Simulation summary

| crystal | symmetry | system | functional | remark | result | experiment |
|---|---|---|---|---|---|---|
| RuRh3Pt4 | P4/mmm | - | r²SCAN | - | density 16.75 g/cm³; mean distance to the nearest neighbour 2.671 Å; lattice constant a 3.318 Å; lattice constant c 10.72 Å; mean distance from the Pt site to its first shell of neighbours 2.809 Å | - |
| hexagonal cobalt(II) selenide | P6$_{3}$/mmc | - | r²SCAN | - | density 7.958 g/cm³; mean distance to the nearest neighbour 2.435 Å; lattice constant a 3.526 Å; lattice constant c 5.344 Å; mean distance from the Co site to its 6 nearest neighbours 2.435 Å | density 7.65 g/cm³ (288 to 298 K), a = 3.61, c = 5.28 Å (NiAs type, composition may deviate from nominal) |
| MgHg2MnTe4 | P-4m2 | - | HSE | not the ground state | density 6.006 g/cm³; mean distance to the nearest neighbour 2.797 Å; lattice constant a 4.611 Å; lattice constant c 12.88 Å; mean distance from the Mn site to its 4 nearest neighbours 2.769 Å | - |
| cubic CuInSn | F$\bar{4}$3m | - | r²SCAN | - | density 7.702 g/cm³; mean distance to the nearest neighbour 2.750 Å; lattice constant a 6.351 Å; mean distance from the Cu site to its 8 nearest neighbours 2.750 Å | - |
| monoclinic NbNi$_{3}$Pt$_{6}$Sc$_{2}$ | C2/m | - | r²SCAN | - | density 14.46 g/cm³; mean distance to the nearest neighbour 2.708 Å; lattice constant a 9.460 Å; lattice constant b 5.523 Å; lattice constant c 6.722 Å; β of the conventional cell 90.85 ° | - |
| Ti3GaN4 | Pm-3m | - | r²SCAN | - | density 5.806 g/cm³; mean distance to the nearest neighbour 2.127 Å; lattice constant a 4.255 Å; mean distance from Ga to its 6 nearest neighbours 2.127 Å; mean distance from Ti to its 6 nearest neighbours 2.127 Å | - |
| cubic Cl$_{6}$Cs$_{2}$HgPb | Fm$\bar{3}$m | - | HSE | - | density 4.390 g/cm³; mean distance to the nearest neighbour 2.935 Å; lattice constant a 11.03 Å; mean distance from the Hg site to its 6 nearest neighbours 2.673 Å | - |
| rhombohedral calcium titanate | R3c | - | r²SCAN | - | density 3.971 g/cm³; mean distance to the nearest neighbour 1.983 Å; lattice constant a 5.435 Å; lattice constant c 13.34 Å; mean distance from the Ca site to its 6 nearest neighbours 2.448 Å | CaTiO3 (perovskite, Pnma): density 4.03 g/cm³ (293 K) |
| L12 Pt$_{3}$Sn | Pm$\bar{3}$m | (001) plane strained biaxially by +1% | r²SCAN | - | density 17.79 g/cm³; mean distance to the nearest neighbour 2.843 Å; shortest distance from Pt to its first shell of neighbours 2.843 Å; longest distance from Pt to its first shell of neighbours 2.875 Å; strain normal to the (001) plane -1.253 % | - |
| černýite (copper cadmium tin sulfide) | - | - | r²SCAN | - | density 4.764 g/cm³; mean distance to the nearest neighbour 2.356 Å; lattice constant a 5.582 Å; lattice constant c 10.88 Å; mean distance from S to its 4 nearest neighbours 2.401 Å | density 4.77 g/cm³ (tetragonal, calculated from X-ray cell), a = 5.592 Å (tetragonal) |
| monoclinic CdMgS$_{3}$SeZn$_{2}$ | Cm | - | HSE | - | density 4.042 g/cm³; mean distance to the nearest neighbour 2.412 Å; lattice constant a 7.964 Å; lattice constant b 8.003 Å; lattice constant c 6.953 Å; β of the conventional cell 124.8 ° | - |
| BaEu4Sc | P4/mmm | - | GGA-PBEsol | - | density 5.811 g/cm³; mean distance to the nearest neighbour 3.562 Å; lattice constant a 3.941 Å; lattice constant c 14.54 Å; mean distance from the Sc site to its 12 nearest neighbours 3.559 Å | - |
| tetragonal CdHgS$_{2}$ | P$\bar{4}$m2 | - | r²SCAN | - | density 6.068 g/cm³; mean distance to the nearest neighbour 2.553 Å; mean distance from Cd to its 4 nearest neighbours 2.548 Å; mean distance from Hg to its 4 nearest neighbours 2.571 Å | - |
| rhombohedral LaNaTe$_{2}$ | R3m | - | r²SCAN | - | density 4.818 g/cm³; mean distance to the nearest neighbour 3.255 Å; lattice constant a 4.590 Å; lattice constant c 23.64 Å; mean distance from the Na site to its 6 nearest neighbours 3.373 Å | - |
| orthorhombic CuNiZr$_{4}$ | Cmmm | - | r²SCAN | - | density 7.139 g/cm³; mean distance to the nearest neighbour 2.820 Å; lattice constant a 4.535 Å; lattice constant b 11.01 Å; lattice constant c 4.537 Å; mean distance from the Ni site to its 12 nearest neighbours 2.950 Å | - |
| rhombohedral Ca$_{2}$CuPt$_{3}$ | R$\bar{3}$m | - | GGA-PBEsol | - | density 11.41 g/cm³; mean distance to the nearest neighbour 2.746 Å; lattice constant a 5.428 Å; lattice constant c 12.47 Å; mean distance from the Cu site to its 6 nearest neighbours 2.603 Å | - |